When LaScO₃/SrZr₀.₂₅Ge₀.₇₅O₃, pseudomorphic on BiGa₀.₇₅In₀.₂₅O₃(001) is calculated with a dielectric-dependent hybrid + spin-orbit coupling, the hole barrier from the first layer into the second is 0.114 eV, the theoretical first layer's gap is 6.212 eV and the theoretical second layer's gap is 4.647 eV.
We ran HSE06 + spin-orbit coupling on Zn0.125Cd0.1875Mg0.6875Se/AlP0.4375Sb0.5625 on InP(110) and found that its hole barrier from the first layer into the second is -1.758 eV, its theoretical first layer's gap is 2.863 eV and its theoretical second layer's gap is 1.420 eV.